With hybrid DFT (HSE06), we obtain for Ca on Be's site in wurtzite BeO (P63mc) (with the pure elements as reservoirs) (remark: not checked against measurements) a formation energy with Fermi level in mid gap of 3.42 eV, a most stable charge with Fermi level in mid gap of 0.00 e, a formation energy with Fermi level at valence band top (charge +1) of 3.21 eV, a formation energy with Fermi level at valence band top (charge 0) of 3.42 eV and a formation energy with Fermi level at valence band top (charge -2) of 21.19 eV. With r²SCAN with HSE06 band edges, we obtain for Er on Te's site in α-TeO2 (with the pure elements as reservoirs) (remark: not converged with the cell's size; the guest's 4f shell is frozen; not checked against measurements) a formation energy with Fermi level in mid gap of -6.85 eV and a most stable charge with Fermi level in mid gap of -1 e. Calculations on Pt on Mo's site in 2H-MoSe2 (P63/mmc) (with the pure elements as reservoirs) with rev-vdW-DF2 with HSE06 band edges (remark: not checked against measurements) yield a formation energy with Fermi level in mid gap of 3.79 eV and a most stable charge with Fermi level in mid gap of 0.00 e. Calculations on the point defect Sr(Sb) in stibnite Sb2S3 (Pnma) (4c Wyckoff site, 6 S neighbors at an average of 2.84 Å, chemical potentials referenced to the elemental phases (Δμ_i = 0)) with r²SCAN+rVV10 with HSE06 band edges (remark: not checked against measurements) yield a formation energy with Fermi level in mid gap of -4.21 eV and a most stable charge with Fermi level in mid gap of -1 e. Calculations on the point defect Pb(Sb) in rhombohedral Sb2Te3 (chemical potentials referenced to the elemental phases) with hybrid DFT (HSE06) (remark: an unsure finite-size correction; not checked against measurements) yield a formation energy with Fermi level in mid gap of -0.73 eV, a most stable charge with Fermi level in mid gap of -1 e and a formation energy with Fermi level at valence band top (charge -1) of -0.50 eV. With hybrid DFT (HSE06), we obtain for the point defect Br(O) in orthorhombic perovskite PbZrO3 (Pbam) (on 4f with 2 zirconium neighbours averaging 2.05 Å, atoms exchanged with the pure elements) (remark: a lower state may be missing; not checked against measurements) a formation energy with Fermi level in mid gap of 3.14 eV, a most stable charge with Fermi level in mid gap of 1 e, a formation energy with Fermi level at valence band top (charge +1) of 1.18 eV and a formation energy with Fermi level at valence band top (charge -1) of 8.38 eV. Calculations on the point defect Mn(Nb) in ferroelectric LiNbO3 (chemical potentials referenced to the elemental phases) with r²SCAN with HSE06 band edges (remark: not checked against measurements) yield a formation energy with Fermi level in mid gap of 4.76 eV and a most stable charge with Fermi level in mid gap of -1 e. Calculations on the point defect Na(Al) in luzonite-type Ga0.75Al0.25As (ordered alloy, chemical potentials referenced to the elemental phases) with rev-vdW-DF2 with HSE06 band edges (remark: not checked against measurements) yield a formation energy with Fermi level in mid gap of 2.43 eV and a most stable charge with Fermi level in mid gap of -2 e. Calculations on the point defect Na(Zn) in ordered ZnSe0.25S0.75 (P-43m) (ordered alloy, chemical potentials referenced to the elemental phases) with rev-vdW-DF2 with HSE06 band edges (remark: not checked against measurements) yield a formation energy with Fermi level in mid gap of 0.49 eV and a most stable charge with Fermi level in mid gap of -1 e. Calculations on the point defect Er(Nb) in zeta-Nb2O5 (chemical potentials referenced to the elemental phases) with rev-vdW-DF2 with HSE06 band edges (remark: the guest's 4f shell is frozen; not checked against measurements) yield a formation energy with Fermi level in mid gap of 1.02 eV and a most stable charge with Fermi level in mid gap of -2 e. Calculations on interstitial Pt in wurtzite InN (P63mc) (with the pure elements as reservoirs) with rev-vdW-DF2 with HSE06 band edges (remark: an unsure finite-size correction; a lower state may be missing; not checked against measurements) yield a formation energy with Fermi level in mid gap of 3.18 eV and a most stable charge with Fermi level in mid gap of 2 e. Calculations on the point defect C(i) in cubic ZnS (chemical potentials referenced to the elemental phases) with hybrid DFT (HSE06) (remark: a lower state may be missing; not checked against measurements) yield a formation energy with Fermi level in mid gap of 5.76 eV, a most stable charge with Fermi level in mid gap of 0.00 e, a formation energy with Fermi level at valence band top (charge +3) of 3.16 eV, a formation energy with Fermi level at valence band top (charge +2) of 3.66 eV, a formation energy with Fermi level at valence band top (charge +1) of 4.34 eV and a formation energy with Fermi level at valence band top (charge 0) of 5.76 eV. With r²SCAN+rVV10 with HSE06 band edges, we obtain for the point defect Ir(Al) in ordered Ga0.5Al0.5Sb (P-4m2) (ordered alloy, chemical potentials referenced to the elemental phases) (remark: a lower state may be missing; not checked against measurements) a formation energy with Fermi level in mid gap of 2.23 eV and a most stable charge with Fermi level in mid gap of 0.00 e. Calculations on Ca on Al's site in Ga7AlAs8 (F-43m) (an ordered alloy, with the pure elements as reservoirs) with rev-vdW-DF2 with HSE06 band edges (remark: not checked against measurements) yield a formation energy with Fermi level in mid gap of 0.85 eV and a most stable charge with Fermi level in mid gap of -1 e. With r²SCAN with HSE06 band edges, we obtain for the point defect Ca(In) in ordered In0.25Al0.75As (P-43m) (ordered alloy, chemical potentials referenced to the elemental phases) (remark: not checked against measurements) a formation energy with Fermi level in mid gap of -0.19 eV and a most stable charge with Fermi level in mid gap of -1 e. Calculations on Mn on Ce's site in ceria (CeO2) (Fm-3m) (with the pure elements as reservoirs) with r²SCAN with HSE06 band edges (remark: not checked against measurements) yield a formation energy with Fermi level in mid gap of 7.58 eV and a most stable charge with Fermi level in mid gap of -1 e.